Relaxed structures from a DFT study of Mg at the coincidence interface of Rh(111) with β-Si3N4(0001)

They can include metastable forms and reference structures, such as a clean host or a free molecule. Learned potentials proposed many of the starting structures, and made any amorphous part.

A periodic cell (MgN96Rh125Si72), relaxed in r2SCAN with the first 67 atoms held:
294
Lattice="13.4368 0 0 -6.7184 11.6366 0 0 0 22.7301" pbc="T T T"
Rh 10.272 2.327 1.402
Rh 6.217 4.758 1.366
Rh -0.51 6.887 1.366
Rh 3.595 9.337 1.402
Rh -5.709 11.634 1.366
Rh -0.433 11.614 1.402
Rh -0.466 2.345 1.535
Rh 4.921 2.306 1.535
Rh 8.904 4.659 1.485
Rh 2.261 6.991 1.535
Rh -1.768 9.264 1.485
Rh 6.298 9.356 1.485
Rh 11.728 0.051 1.618
Rh 7.529 2.377 1.618
Rh 0.896 9.215 1.618
Rh 3.647 0.031 1.661
Rh 8.957 0.002 1.681
Rh 2.267 2.318 1.717
Rh -1.8 4.586 1.661
Rh 0.871 4.637 1.717
Rh 3.578 4.687 1.717
Rh -3.114 6.835 1.651
Rh 4.869 7.025 1.661
Rh 7.474 7.039 1.651
Rh -4.362 9.404 1.651
N 11.208 1.064 20.898
N 2.041 1.397 20.892
N 6.912 1.42 20.898
N 4.489 4.951 20.892
N 0.186 5.294 20.892
N 8.804 5.269 20.897
N -2.246 8.872 20.897
N 6.876 9.138 20.897
N 2.033 9.158 20.898
Si 5.164 1.6 20.961
Si -1.199 2.488 20.961
Si 9.484 3.67 20.998
Si -1.53 5.523 21.014
Si 5.545 6.323 21.014
Si 2.751 7.554 20.961
Si 5.152 9.348 20.998
Si -1.201 10.26 20.998
Si -4.018 11.432 21.014
N -2.229 3.908 21.07
N 4.496 7.736 21.07
N -2.269 11.634 21.07
N 2.239 3.881 22.198
N 8.957 0.002 22.286
Si 10.708 0.246 22.33
Si 7.87 1.396 22.33
Si 1.521 2.25 22.301
N -0.155 2.424 22.279
N 4.697 2.535 22.279
Si 4.01 4.075 22.301
Si 1.185 5.318 22.301
N 2.175 6.682 22.279
N -4.48 7.76 22.282
Si 1.574 10 22.33
N 9.006 2.753 22.417
Si 8.342 6.039 22.371
N 6.59 6.101 22.415
N -1.86 6.539 22.415
Si -2.683 8.087 22.371
Si 7.775 9.152 22.371
N 4.597 10.22 22.417
N -0.169 10.305 22.417
N -4.733 10.638 22.415
Rh 6.293 1.535 3.689
Rh 11.624 1.553 3.688
Rh -3.097 8.517 3.743
Rh 2.255 8.558 3.689
Rh 7.616 8.57 3.747
Rh 0.887 1.533 3.763
Rh 3.638 1.553 3.811
Rh 8.963 1.566 3.789
Rh -0.465 3.839 3.823
Rh 4.959 3.881 3.757
Rh 7.614 3.891 3.802
Rh 10.305 3.859 3.801
Rh -1.774 6.191 3.789
Rh 0.889 6.225 3.76
Rh 3.566 6.248 3.824
Rh 6.261 6.203 3.789
Rh 8.934 6.185 3.75
Rh -0.445 8.518 3.801
Rh 4.915 8.551 3.791
Rh -4.468 10.879 3.787
Rh -1.765 10.866 3.795
Rh 0.893 10.854 3.793
Rh 3.6 10.86 3.797
Rh 6.29 10.866 3.802
Rh 2.243 3.878 3.868
Rh 2.238 0.788 5.941
Rh 7.638 0.791 5.944
Rh 4.934 5.412 5.944
Rh -4.469 7.76 5.88
Rh -0.449 0.781 5.971
Rh 4.969 0.784 5.962
Rh 10.322 0.768 5.953
Rh 0.884 3.107 6.01
Rh 3.605 3.088 5.983
Rh 6.291 3.091 5.979
Rh 8.979 3.119 5.981
Rh 11.656 3.079 5.991
Rh -3.129 5.434 5.962
Rh -0.419 5.438 5.952
Rh 2.262 5.448 6.002
Rh 7.618 5.432 5.963
Rh -1.776 7.752 5.963
Rh 0.915 7.766 5.971
Rh 3.574 7.773 5.984
Rh 6.286 7.76 5.95
Rh -5.808 10.094 5.963
Rh -3.122 10.078 5.955
Rh -0.449 10.084 5.975
Rh 2.234 10.082 5.954
Rh 4.94 10.077 5.978
Rh 0.893 0.012 8.126
Rh 3.577 0.028 8.082
Rh 6.299 0.038 8.137
Rh 8.981 0.005 8.127
Rh 2.251 2.324 8.138
Rh 10.352 2.321 8.149
Rh 3.608 4.642 8.147
Rh 6.292 4.635 8.129
Rh -1.737 4.669 8.102
Rh 4.936 6.938 8.088
Rh -3.164 7.008 8.134
Rh -0.415 6.995 8.129
Rh 7.665 7.016 8.137
Rh -4.463 9.27 8.129
Rh 3.566 9.291 8.145
Rh 6.275 9.261 8.145
Rh 4.976 2.354 8.193
Rh 7.677 2.379 8.178
Rh 0.919 4.664 8.166
Rh 9.011 4.678 8.177
Rh -1.806 9.335 8.172
Rh 0.866 9.317 8.162
Rh 4.952 11.602 8.169
Rh -0.408 2.33 8.274
Rh 2.241 6.963 8.266
Rh 6.347 6.199 10.184
Rh -1.81 6.28 10.186
Rh -4.486 10.809 10.186
Rh 6.44 1.611 10.342
Rh 9.039 1.554 10.306
Rh 3.656 1.658 10.324
Rh 2.282 3.832 10.282
Rh 10.498 3.845 10.304
Rh 4.831 8.395 10.278
Rh 3.596 10.817 10.341
Rh 6.264 10.793 10.325
Rh 0.903 10.895 10.294
Rh -1.809 10.998 10.291
Rh 11.664 1.415 10.383
Rh -0.472 8.581 10.386
Rh 2.136 8.606 10.352
Rh 1.014 1.483 10.489
Rh -0.263 3.813 10.542
Rh 5 3.923 10.525
Rh 7.702 3.911 10.451
Rh 3.479 6.076 10.506
Rh 0.822 6.213 10.513
Rh 8.996 6.218 10.453
Rh 7.607 8.529 10.482
Rh -3.132 8.556 10.48
Si 5.052 1.602 12.32
Si 9.28 3.691 12.313
N 4.482 4.981 12.277
N 0.121 5.257 12.285
N 8.608 5.274 12.28
Si -1.6 5.574 12.314
Si 5.585 6.332 12.304
Si 2.794 7.484 12.347
N -2.259 8.764 12.338
Si 5.205 9.445 12.293
Si -1.174 10.087 12.322
Si -4.018 11.37 12.323
N 6.742 1.409 12.383
Si -1.202 2.662 12.381
N 11.041 3.965 12.411
N 4.569 7.799 12.387
N 2.166 9.068 12.393
N 6.929 9.342 12.36
N -2.258 11.537 12.38
N 11.461 1.131 12.476
N 1.739 1.181 12.462
Mg 13.36 0.088 12.907
N 8.933 0.011 13.597
N 2.223 3.875 13.589
Si 10.646 0.272 13.704
Si 7.842 1.401 13.663
Si 1.54 2.295 13.746
N 8.882 2.815 13.749
Si 3.95 4.089 13.675
Si 1.171 5.269 13.676
Si 8.205 6.144 13.709
N 8.934 7.726 13.685
Si -2.769 7.926 13.733
Si 7.928 9.125 13.744
Si 1.555 10.005 13.661
N -0.193 10.152 13.744
N -0.199 2.513 13.824
N 4.585 2.465 13.761
N 6.492 6.345 13.781
N -2.044 6.359 13.792
N 2.234 6.653 13.766
N 4.807 10.353 13.753
N -4.535 10.567 13.81
N 4.467 4.911 15.149
N 4.455 7.777 15.147
N 11.182 1.051 15.193
N 1.983 1.407 15.196
N 6.912 1.425 15.162
Si 5.167 1.609 15.173
Si -1.231 2.482 15.227
Si 9.415 3.685 15.176
N 11.167 3.884 15.174
N 0.208 5.305 15.155
N 8.696 5.285 15.162
Si -1.543 5.488 15.2
Si 5.488 6.345 15.191
Si 2.704 7.574 15.175
N -2.254 8.788 15.178
N 2.013 9.187 15.159
N 6.93 9.184 15.191
Si 5.185 9.377 15.192
Si -1.207 10.201 15.174
Si -3.99 11.441 15.218
N -2.248 11.629 15.154
N 8.942 0.003 16.586
Si 10.685 0.193 16.62
Si 7.9 1.419 16.594
Si 1.515 2.272 16.629
N -0.237 2.448 16.645
N 4.697 2.464 16.616
N 8.928 2.847 16.624
N 2.225 3.88 16.584
Si 3.977 4.069 16.596
Si 1.187 5.302 16.597
Si 8.231 6.144 16.607
N -2.015 6.345 16.641
N 6.478 6.326 16.629
N 2.212 6.733 16.615
N 8.946 7.752 16.612
Si -2.742 7.948 16.621
Si 7.911 9.17 16.631
Si 1.518 10.03 16.596
N -0.233 10.196 16.621
N 4.706 10.23 16.631
N -4.502 10.602 16.653
N 6.932 1.44 18.044
N 4.49 4.907 18.039
N 0.211 5.323 18.043
N 8.709 5.287 18.047
N 1.993 9.175 18.041
N 4.469 0 18.086
N 11.2 1.028 18.057
N 1.993 1.407 18.059
Si 5.179 1.61 18.06
Si -1.216 2.464 18.082
Si 9.438 3.687 18.074
N 11.185 3.882 18.093
Si -1.541 5.494 18.091
Si 5.514 6.339 18.086
Si 2.722 7.571 18.059
N 4.472 7.758 18.082
N -2.232 8.791 18.056
N 6.927 9.194 18.063
Si 5.177 9.365 18.082
Si -1.208 10.221 18.075
Si -3.997 11.442 18.099
N 8.951 0 19.506
Si 10.698 0.183 19.49
Si 7.919 1.424 19.48
Si 1.521 2.273 19.488
N -0.229 2.455 19.5
N 4.704 2.46 19.493
N 8.956 2.843 19.523
N 2.235 3.882 19.489
Si 3.989 4.067 19.479
Si 1.197 5.307 19.478
Si 8.253 6.144 19.494
N 6.503 6.319 19.529
N -2.012 6.358 19.535
N 2.231 6.731 19.491
N 8.954 7.757 19.514
Si -2.736 7.96 19.499
Si 7.907 9.169 19.501
Si 1.518 10.031 19.481
N -0.229 10.22 19.521
N 4.691 10.212 19.526
N -4.505 10.597 19.538

A periodic cell (MgN96Rh124Si72), relaxed in r2SCAN with the first 67 atoms held:
293
Lattice="13.4368 0 0 -6.7184 11.6366 0 0 0 22.7301" pbc="T T T"
Rh 10.272 2.327 1.402
Rh 6.217 4.758 1.366
Rh -0.51 6.887 1.366
Rh 3.595 9.337 1.402
Rh -5.709 11.634 1.366
Rh -0.433 11.614 1.402
Rh -0.466 2.345 1.535
Rh 4.921 2.306 1.535
Rh 8.904 4.659 1.485
Rh 2.261 6.991 1.535
Rh -1.768 9.264 1.485
Rh 6.298 9.356 1.485
Rh 11.728 0.051 1.618
Rh 7.529 2.377 1.618
Rh 0.896 9.215 1.618
Rh 3.647 0.031 1.661
Rh 8.957 0.002 1.681
Rh 2.267 2.318 1.717
Rh -1.8 4.586 1.661
Rh 0.871 4.637 1.717
Rh 3.578 4.687 1.717
Rh -3.114 6.835 1.651
Rh 4.869 7.025 1.661
Rh 7.474 7.039 1.651
Rh -4.362 9.404 1.651
N 11.208 1.064 20.898
N 2.041 1.397 20.892
N 6.912 1.42 20.898
N 4.489 4.951 20.892
N 0.186 5.294 20.892
N 8.804 5.269 20.897
N -2.246 8.872 20.897
N 6.876 9.138 20.897
N 2.033 9.158 20.898
Si 5.164 1.6 20.961
Si -1.199 2.488 20.961
Si 9.484 3.67 20.998
Si -1.53 5.523 21.014
Si 5.545 6.323 21.014
Si 2.751 7.554 20.961
Si 5.152 9.348 20.998
Si -1.201 10.26 20.998
Si -4.018 11.432 21.014
N -2.229 3.908 21.07
N 4.496 7.736 21.07
N -2.269 11.634 21.07
N 2.239 3.881 22.198
N 8.957 0.002 22.286
Si 10.708 0.246 22.33
Si 7.87 1.396 22.33
Si 1.521 2.25 22.301
N -0.155 2.424 22.279
N 4.697 2.535 22.279
Si 4.01 4.075 22.301
Si 1.185 5.318 22.301
N 2.175 6.682 22.279
N -4.48 7.76 22.282
Si 1.574 10 22.33
N 9.006 2.753 22.417
Si 8.342 6.039 22.371
N 6.59 6.101 22.415
N -1.86 6.539 22.415
Si -2.683 8.087 22.371
Si 7.775 9.152 22.371
N 4.597 10.22 22.417
N -0.169 10.305 22.417
N -4.733 10.638 22.415
Rh 6.283 1.532 3.69
Rh 11.618 1.553 3.687
Rh 8.924 6.187 3.748
Rh -3.102 8.518 3.747
Rh 2.25 8.557 3.69
Rh 7.609 8.574 3.748
Rh 0.88 1.532 3.761
Rh 3.629 1.557 3.821
Rh 8.954 1.565 3.795
Rh -0.469 3.837 3.825
Rh 4.949 3.879 3.763
Rh 7.604 3.888 3.804
Rh 10.294 3.858 3.8
Rh -1.776 6.188 3.801
Rh 0.882 6.227 3.759
Rh 3.555 6.245 3.823
Rh 6.244 6.201 3.802
Rh -0.451 8.522 3.805
Rh 4.909 8.552 3.794
Rh -4.473 10.886 3.802
Rh -1.771 10.867 3.801
Rh 0.883 10.854 3.796
Rh 3.593 10.858 3.801
Rh 6.281 10.866 3.807
Rh 2.239 3.878 3.884
Rh 2.223 0.792 5.95
Rh 8.955 7.759 5.881
Rh 4.949 0.79 5.983
Rh 7.62 0.789 5.952
Rh 10.307 0.766 5.954
Rh 12.974 0.784 5.978
Rh 0.878 3.109 6.03
Rh 3.585 3.087 6.03
Rh 6.271 3.09 5.981
Rh 8.964 3.114 5.99
Rh 11.644 3.078 5.988
Rh -0.43 5.438 5.951
Rh 2.251 5.441 6.026
Rh 4.921 5.411 5.952
Rh 7.604 5.427 5.963
Rh 10.291 5.433 5.961
Rh -1.786 7.753 5.963
Rh 0.904 7.766 5.98
Rh 3.562 7.771 5.985
Rh 6.273 7.767 5.958
Rh -5.822 10.095 5.967
Rh -3.133 10.079 5.962
Rh -0.462 10.086 5.99
Rh 2.222 10.083 5.953
Rh 4.93 10.075 5.991
Rh 0.873 0.009 8.132
Rh 3.55 0.032 8.095
Rh 6.271 0.042 8.15
Rh 8.957 -0.001 8.126
Rh 6.273 4.629 8.133
Rh -1.748 4.666 8.1
Rh 4.914 6.94 8.096
Rh -3.179 7.002 8.126
Rh -0.433 6.996 8.132
Rh 7.65 7.008 8.123
Rh -4.478 9.265 8.127
Rh 2.225 2.346 8.199
Rh 10.336 2.307 8.153
Rh 7.649 2.37 8.187
Rh 3.572 4.634 8.197
Rh 0.919 4.657 8.198
Rh 8.99 4.673 8.173
Rh -1.827 9.329 8.172
Rh 0.836 9.316 8.189
Rh 3.545 9.288 8.152
Rh 6.268 9.271 8.173
Rh 4.946 11.585 8.186
Rh -0.427 2.324 8.268
Rh 4.918 2.345 8.269
Rh 2.225 6.965 8.266
Rh 6.335 6.201 10.175
Rh -1.823 6.266 10.177
Rh -4.516 10.809 10.174
Rh 9.003 1.548 10.317
Rh 10.455 3.841 10.293
Rh 4.817 8.417 10.295
Rh 3.557 10.82 10.318
Rh 0.874 10.901 10.315
Rh -1.837 11.009 10.293
Rh 11.64 1.407 10.363
Rh 6.397 1.622 10.366
Rh -0.524 8.591 10.449
Rh 2.113 8.604 10.364
Rh 6.254 10.767 10.447
Rh 0.907 1.465 10.479
Rh 3.545 1.701 10.455
Rh -0.297 3.834 10.458
Rh 4.995 3.932 10.477
Rh 7.702 3.912 10.456
Rh 3.47 6.094 10.46
Rh 0.813 6.233 10.472
Rh 8.989 6.215 10.455
Rh 7.6 8.498 10.466
Rh -3.161 8.559 10.465
Mg 2.24 3.876 11.202
N 2.07 1.386 12.273
Si 9.319 3.694 12.328
N 4.477 4.977 12.27
N 0.166 5.267 12.27
N 8.643 5.279 12.286
Si -1.564 5.552 12.3
Si 5.59 6.332 12.299
N -2.179 8.724 12.29
N 6.969 9.263 12.29
Si 5.259 9.475 12.328
Si -1.143 10.1 12.328
Si -4.029 11.382 12.301
N 11.24 1.207 12.392
N 6.769 1.371 12.393
Si 5.08 1.565 12.353
Si -1.185 2.573 12.354
N 11.092 3.946 12.379
Si 2.821 7.496 12.354
N 4.59 7.812 12.377
N 2.145 9.056 12.392
N -2.248 11.51 12.378
N 2.238 3.877 13.483
N 8.957 -0.001 13.613
Si 10.698 0.24 13.673
Si 7.878 1.387 13.674
Si 1.543 2.253 13.691
Si 3.992 4.088 13.69
Si 1.179 5.291 13.689
Si 8.229 6.165 13.706
N 8.957 7.755 13.667
Si -2.739 7.921 13.709
Si 7.944 9.181 13.709
Si 1.577 10.008 13.673
N -0.176 2.509 13.772
N 4.631 2.471 13.771
N 8.88 2.829 13.753
N -2.02 6.347 13.774
N 6.506 6.33 13.772
N 2.259 6.653 13.77
N -0.174 10.154 13.752
N 4.729 10.287 13.752
N -4.489 10.59 13.775
N 11.198 1.04 15.167
N 2.012 1.42 15.155
N 6.936 1.42 15.168
Si 5.196 1.607 15.185
Si -1.207 2.453 15.185
Si 9.431 3.686 15.175
N 11.188 3.869 15.154
N 4.48 4.911 15.153
N 0.224 5.303 15.154
N 8.723 5.297 15.159
Si -1.535 5.475 15.19
Si 5.508 6.348 15.189
Si 2.726 7.575 15.184
N 4.474 7.769 15.153
N -2.233 8.784 15.16
N 2.019 9.176 15.167
N 6.944 9.189 15.161
Si 5.194 9.383 15.175
Si -1.191 10.203 15.175
Si -3.976 11.448 15.19
N -2.228 11.634 15.154
N 8.957 0 16.59
Si 10.703 0.191 16.598
Si 7.918 1.417 16.599
Si 1.525 2.269 16.599
N -0.223 2.443 16.62
N 4.713 2.465 16.619
N 8.94 2.851 16.624
N 2.238 3.879 16.556
Si 3.989 4.066 16.599
Si 1.201 5.302 16.599
Si 8.247 6.149 16.605
N -2.004 6.341 16.63
N 6.492 6.322 16.629
N 2.225 6.729 16.619
N -4.48 7.758 16.603
Si -2.732 7.948 16.606
Si 7.918 9.176 16.606
Si 1.531 10.029 16.598
N -0.222 10.196 16.624
N 4.716 10.226 16.624
N -4.491 10.61 16.631
N 11.211 1.026 18.045
N 2.001 1.41 18.04
N 6.942 1.44 18.045
N 4.496 4.908 18.039
N 0.219 5.32 18.04
N 8.721 5.29 18.048
N -2.225 8.789 18.048
N 2 9.172 18.045
N 6.937 9.196 18.049
N 4.476 -0.001 18.085
Si 5.189 1.608 18.063
Si -1.204 2.46 18.063
Si 9.449 3.688 18.073
N -2.241 3.882 18.085
Si -1.534 5.493 18.085
Si 5.522 6.34 18.084
Si 2.731 7.57 18.062
N 4.48 7.758 18.084
Si 5.186 9.368 18.073
Si -1.201 10.22 18.073
Si -3.991 11.442 18.085
N 8.957 0.001 19.508
Si 10.706 0.184 19.481
Si 7.925 1.424 19.481
Si 1.523 2.269 19.478
N -0.226 2.453 19.493
N 4.707 2.459 19.493
N 8.961 2.844 19.523
N 2.239 3.88 19.483
Si 3.992 4.066 19.478
Si 1.201 5.306 19.478
Si 8.258 6.146 19.493
N 6.507 6.318 19.53
N -2.007 6.358 19.531
N 2.234 6.729 19.493
N -4.48 7.759 19.511
Si -2.733 7.96 19.493
Si 7.909 9.171 19.493
Si 1.523 10.032 19.481
N -0.226 10.22 19.523
N 4.698 10.212 19.523
N -4.503 10.601 19.531

A periodic cell (MgN96Rh124Si72), relaxed in r2SCAN with the first 67 atoms held:
293
Lattice="13.4368 0 0 -6.7184 11.6366 0 0 0 22.7301" pbc="T T T"
Rh 10.272 2.327 1.402
Rh 6.217 4.758 1.366
Rh -0.51 6.887 1.366
Rh 3.595 9.337 1.402
Rh -5.709 11.634 1.366
Rh -0.433 11.614 1.402
Rh -0.466 2.345 1.535
Rh 4.921 2.306 1.535
Rh 8.904 4.659 1.485
Rh 2.261 6.991 1.535
Rh -1.768 9.264 1.485
Rh 6.298 9.356 1.485
Rh 11.728 0.051 1.618
Rh 7.529 2.377 1.618
Rh 0.896 9.215 1.618
Rh 3.647 0.031 1.661
Rh 8.957 0.002 1.681
Rh 2.267 2.318 1.717
Rh -1.8 4.586 1.661
Rh 0.871 4.637 1.717
Rh 3.578 4.687 1.717
Rh -3.114 6.835 1.651
Rh 4.869 7.025 1.661
Rh 7.474 7.039 1.651
Rh -4.362 9.404 1.651
N 11.208 1.064 20.898
N 2.041 1.397 20.892
N 6.912 1.42 20.898
N 4.489 4.951 20.892
N 0.186 5.294 20.892
N 8.804 5.269 20.897
N -2.246 8.872 20.897
N 6.876 9.138 20.897
N 2.033 9.158 20.898
Si 5.164 1.6 20.961
Si -1.199 2.488 20.961
Si 9.484 3.67 20.998
Si -1.53 5.523 21.014
Si 5.545 6.323 21.014
Si 2.751 7.554 20.961
Si 5.152 9.348 20.998
Si -1.201 10.26 20.998
Si -4.018 11.432 21.014
N -2.229 3.908 21.07
N 4.496 7.736 21.07
N -2.269 11.634 21.07
N 2.239 3.881 22.198
N 8.957 0.002 22.286
Si 10.708 0.246 22.33
Si 7.87 1.396 22.33
Si 1.521 2.25 22.301
N -0.155 2.424 22.279
N 4.697 2.535 22.279
Si 4.01 4.075 22.301
Si 1.185 5.318 22.301
N 2.175 6.682 22.279
N -4.48 7.76 22.282
Si 1.574 10 22.33
N 9.006 2.753 22.417
Si 8.342 6.039 22.371
N 6.59 6.101 22.415
N -1.86 6.539 22.415
Si -2.683 8.087 22.371
Si 7.775 9.152 22.371
N 4.597 10.22 22.417
N -0.169 10.305 22.417
N -4.733 10.638 22.415
Rh 6.29 1.537 3.691
Rh 11.621 1.553 3.693
Rh -3.097 8.525 3.749
Rh 2.257 8.563 3.687
Rh 0.887 1.539 3.764
Rh 3.641 1.554 3.827
Rh 8.959 1.568 3.796
Rh -0.465 3.844 3.825
Rh 4.955 3.885 3.759
Rh 7.61 3.893 3.807
Rh 10.301 3.865 3.801
Rh -1.779 6.198 3.791
Rh 0.887 6.236 3.767
Rh 3.565 6.25 3.824
Rh 6.259 6.208 3.794
Rh 8.931 6.191 3.752
Rh -0.449 8.53 3.802
Rh 4.916 8.556 3.795
Rh 7.615 8.576 3.75
Rh -4.468 10.882 3.791
Rh -1.764 10.87 3.798
Rh 0.892 10.861 3.807
Rh 3.597 10.863 3.8
Rh 6.293 10.87 3.801
Rh 2.243 3.88 3.87
Rh 2.232 0.796 5.95
Rh 10.321 0.779 5.95
Rh -0.422 5.446 5.947
Rh -4.47 7.768 5.884
Rh -0.455 0.788 5.974
Rh 4.957 0.799 5.977
Rh 7.628 0.797 5.964
Rh 0.883 3.113 6.012
Rh 3.597 3.094 6.009
Rh 6.283 3.097 5.985
Rh 8.972 3.122 5.991
Rh 11.652 3.088 5.989
Rh -3.133 5.441 5.965
Rh 4.928 5.418 5.951
Rh 7.611 5.435 5.965
Rh 2.258 5.454 6.003
Rh -1.774 7.764 5.966
Rh 0.913 7.775 5.962
Rh 3.571 7.784 5.984
Rh 6.283 7.773 5.96
Rh -5.81 10.103 5.968
Rh -3.119 10.09 5.966
Rh -0.448 10.102 5.997
Rh 2.228 10.097 5.964
Rh 4.938 10.084 5.982
Rh 0.886 0.022 8.127
Rh 3.577 0.038 8.107
Rh 10.352 2.325 8.146
Rh 6.287 4.641 8.139
Rh -1.737 4.685 8.095
Rh -3.157 7.018 8.135
Rh -0.412 7.017 8.133
Rh 4.93 6.955 8.093
Rh 7.664 7.017 8.129
Rh -4.462 9.273 8.132
Rh 6.301 0.048 8.174
Rh 8.958 0.013 8.177
Rh 2.243 2.332 8.163
Rh 7.667 2.38 8.198
Rh 0.91 4.684 8.161
Rh 3.597 4.656 8.152
Rh 9.001 4.688 8.177
Rh 3.553 9.313 8.15
Rh 6.279 9.283 8.174
Rh -1.795 9.353 8.189
Rh 0.86 9.353 8.177
Rh 4.956 11.607 8.168
Rh -0.413 2.337 8.271
Rh 4.933 2.35 8.264
Rh 2.235 6.982 8.255
Rh 6.338 6.223 10.183
Rh -1.798 6.292 10.193
Rh -4.512 10.81 10.18
Rh 6.389 1.684 10.34
Rh 9.046 1.653 10.309
Rh 2.252 3.885 10.291
Rh 10.502 3.888 10.291
Rh 4.825 8.421 10.289
Rh 2.154 8.628 10.308
Rh 3.637 10.821 10.3
Rh -1.818 11.003 10.309
Rh 11.662 1.425 10.357
Rh -0.478 8.629 10.399
Rh 6.302 10.804 10.428
Rh 0.958 1.484 10.498
Rh 3.575 1.704 10.499
Rh -0.279 3.84 10.525
Rh 4.971 3.969 10.506
Rh 7.689 3.957 10.507
Rh 3.487 6.108 10.491
Rh 0.827 6.237 10.522
Rh 9.005 6.227 10.451
Rh 7.603 8.512 10.473
Rh -3.138 8.564 10.464
Mg 0.976 11.035 10.865
N 2.07 1.361 12.284
Si 9.305 3.664 12.321
N 4.477 4.99 12.27
N 8.597 5.247 12.263
N 0.136 5.267 12.278
Si -1.589 5.558 12.321
Si 5.561 6.357 12.306
Si 2.766 7.524 12.34
N -2.291 8.695 12.334
N 6.954 9.246 12.299
Si 5.251 9.483 12.321
Si -4.053 11.36 12.321
N 6.803 1.188 12.361
N 11.202 1.213 12.388
Si 5.107 1.497 12.353
Si -1.208 2.577 12.367
N 11.066 3.95 12.386
N 4.547 7.833 12.373
N 2.077 9.097 12.36
Si -1.236 10.018 12.367
N -2.271 11.469 12.392
N 2.236 3.867 13.589
N 2.223 11.604 13.614
Si 10.689 0.229 13.673
Si 7.869 1.36 13.682
Si 1.544 2.269 13.675
N 4.673 2.457 13.74
Si 3.967 4.066 13.662
Si 1.186 5.26 13.675
Si 8.191 6.135 13.7
N 8.911 7.72 13.691
Si -2.796 7.893 13.749
Si 7.919 9.157 13.723
Si 1.547 9.976 13.711
N -0.189 2.497 13.769
N 8.855 2.811 13.752
N -2.054 6.333 13.796
N 6.479 6.333 13.771
N 2.23 6.666 13.754
N -0.209 10.105 13.761
N 4.722 10.283 13.753
N -4.51 10.563 13.789
N 2 1.41 15.149
N 4.472 4.892 15.141
N 11.181 1.031 15.166
N 6.925 1.396 15.168
Si 5.184 1.597 15.179
Si -1.214 2.441 15.184
Si 9.417 3.67 15.175
N 11.174 3.854 15.157
N 0.213 5.296 15.151
N 8.696 5.274 15.153
Si -1.541 5.461 15.2
Si 5.488 6.329 15.189
Si 2.714 7.552 15.183
N 4.458 7.756 15.153
N -2.264 8.772 15.181
N 2.007 9.156 15.181
N 6.924 9.177 15.173
Si 5.179 9.37 15.178
Si -1.219 10.187 15.19
Si -3.998 11.44 15.195
N -2.246 11.623 15.158
Si 10.693 0.182 16.6
Si 7.908 1.404 16.601
Si 1.52 2.259 16.593
N -0.231 2.432 16.619
N 4.706 2.457 16.614
N 8.93 2.838 16.626
N 2.229 3.869 16.58
Si 3.978 4.059 16.591
Si 1.189 5.286 16.596
Si 8.232 6.135 16.601
N -2.017 6.328 16.639
N 6.479 6.312 16.626
N 2.218 6.714 16.621
N 8.942 7.744 16.613
Si -2.747 7.933 16.623
Si 7.906 9.166 16.613
Si 1.519 10.018 16.608
N -0.234 10.184 16.629
N 4.703 10.216 16.626
N -4.504 10.6 16.637
N 2.228 11.624 16.59
N 11.204 1.02 18.044
N 1.994 1.403 18.04
N 6.934 1.431 18.047
N 4.49 4.901 18.035
N 0.212 5.314 18.043
N 8.712 5.281 18.045
N 1.993 9.163 18.049
Si 5.18 1.602 18.061
Si -1.209 2.453 18.062
Si 9.442 3.68 18.072
N 11.189 3.873 18.087
Si -1.54 5.484 18.091
Si 5.515 6.332 18.083
Si 2.725 7.56 18.061
N 4.473 7.751 18.085
N -2.233 8.782 18.057
N 6.928 9.19 18.055
Si 5.178 9.361 18.076
Si -1.21 10.213 18.079
Si -3.999 11.436 18.086
N -2.25 11.629 18.087
Si 10.703 0.181 19.483
Si 7.921 1.421 19.481
Si 1.521 2.266 19.475
N -0.229 2.449 19.492
N 4.705 2.457 19.492
N 8.958 2.841 19.525
N 2.236 3.877 19.489
Si 3.989 4.064 19.477
Si 1.198 5.301 19.477
Si 8.253 6.14 19.49
N 6.504 6.314 19.529
N -2.012 6.354 19.534
N 2.232 6.724 19.495
N 8.953 7.754 19.516
Si -2.738 7.955 19.5
Si 7.906 9.168 19.494
Si 1.52 10.029 19.482
N -0.228 10.217 19.524
N 4.694 10.209 19.524
N -4.506 10.597 19.535
N 2.235 11.635 19.507
